1. cubic YMn3Al4O12 (space group Im-3, No. 204): GGA-PBEsol (remark: not the ground state) formation energy from the elements -2.64 eV atom⁻¹
2. cubic MnCu3Te4 (space group P-43m, No. 215): MACE-MPA-0 (machine-learned potential) formation energy from the elements -0.15 eV atom⁻¹
3. Au4Ag3Sn2 (space group C2/m): r²SCAN formation energy from the elements -0.04 eV atom⁻¹
4. Bi3SbSeTe5 (space group Imm2): r²SCAN formation energy from the elements -0.04 eV atom⁻¹
5. hexagonal WS2O (space group P6/mmm, No. 191): r²SCAN formation energy from the elements -0.83 eV atom⁻¹
6. triclinic SnGe3O4 (space group P1, No. 1): r2SCAN+rVV10 formation energy from the elements -1.34 eV atom⁻¹
7. hexagonal ZrPtGa (space group P-62m, No. 189): optB88-vdW (remark: doubtful: it includes the strain energy of another functional's geometry) formation energy from the elements -0.97 eV atom⁻¹
8. tetragonal HfTaGe (space group P4/nmm, No. 129): HSE06 (remark: doubtful: it includes the strain energy of another functional's geometry) formation energy from the elements -0.66 eV atom⁻¹
9. Mg3Y2LuIr2Au (space group Amm2): r²SCAN formation energy from the elements -0.75 eV atom⁻¹
10. rhombohedral Mo3As2P (space group R32, No. 155): RPA@r2SCAN formation energy from the elements -0.39 eV atom⁻¹
11. YAu8Al2 (space group C2/m): GGA-PBEsol formation energy from the elements -0.44 eV atom⁻¹
12. orthorhombic PtAuGa2 (space group Pmc2_1, No. 26): HSE06 (remark: doubtful: it includes the strain energy of another functional's geometry) formation energy from the elements -0.54 eV atom⁻¹
13. cubic KRbLiHgF6 (space group F-43m, No. 216): r²SCAN formation energy from the elements -2.37 eV atom⁻¹
14. orthorhombic MnAu5Cu6 (space group Immm, No. 71): HSE06 (remark: doubtful: it includes the strain energy of another functional's geometry) formation energy from the elements -0.11 eV atom⁻¹
15. tetragonal BaCa2Mg (space group P4/mmm, No. 123): HSE06 (remark: doubtful: it includes the strain energy of another functional's geometry) formation energy from the elements 0.00 eV atom⁻¹
16. PdSe (space group P42/mmc): r²SCAN formation energy from the elements -0.36 eV atom⁻¹
17. rhombohedral PdPt3Te5Se3 (space group R3, No. 146): GGA-PBEsol formation energy from the elements -0.28 eV atom⁻¹
18. Ta2MoGa2 (space group P4/mbm): r²SCAN formation energy from the elements -0.27 eV atom⁻¹
19. monoclinic Ba3CaZn4Sn4 (space group C2/m, No. 12): BEEF-vdW (remark: doubtful: it includes the strain energy of another functional's geometry) formation energy from the elements -0.49 eV atom⁻¹
20. orthorhombic Y8C2BiSb3 (space group Amm2, No. 38): MACE-MPA-0 (machine-learned potential) formation energy from the elements -0.80 eV atom⁻¹
21. monoclinic CaZrGe2O7 (space group C2, No. 5): MACE-MPA-0 (machine-learned potential) formation energy from the elements -2.61 eV atom⁻¹
22. trigonal Ag2Mn2TiSe6 (space group P-31m, No. 162): WC (remark: doubtful: it includes the strain energy of another functional's geometry) formation energy from the elements -0.43 eV atom⁻¹
23. triclinic In2GaB7N10 (space group P1, No. 1): PET-OMat-S (machine-learned potential) formation energy from the elements -0.53 eV atom⁻¹
24. tetragonal Sr2Pt4NiGe3 (space group P-4m2, No. 115): r²SCAN formation energy from the elements -0.74 eV atom⁻¹
25. La2YGa6 (space group R-3m): SevenNet-0 (machine-learned potential) formation energy from the elements -0.69 eV atom⁻¹
26. Rb6Te5Se (space group P31m): vdW-DF2 formation energy from the elements -0.96 eV atom⁻¹
27. tetragonal Zr3TiV8N4 (space group I4mm, No. 107): r²SCAN formation energy from the elements -0.98 eV atom⁻¹
28. tetragonal VRh (space group P4/mmm, No. 123): r2SCAN+rVV10 formation energy from the elements -0.40 eV atom⁻¹
29. cubic TaNb3Ni16Al4 (space group P-43m, No. 215): PET-OMat-S (machine-learned potential) formation energy from the elements -0.32 eV atom⁻¹
30. monoclinic Ca2ZrSnP2N2 (space group P2/m, No. 10): revTPSS (remark: doubtful: it includes the strain energy of another functional's geometry) formation energy from the elements -0.66 eV atom⁻¹
31. orthorhombic Li3Ca2Sc3 (space group Amm2, No. 38): LDA (remark: doubtful: it includes the strain energy of another functional's geometry) formation energy from the elements 0.28 eV atom⁻¹
32. tetragonal Y2NbVO8 (space group I-4m2, No. 119): LDA (remark: doubtful: it includes the strain energy of another functional's geometry) formation energy from the elements -3.37 eV atom⁻¹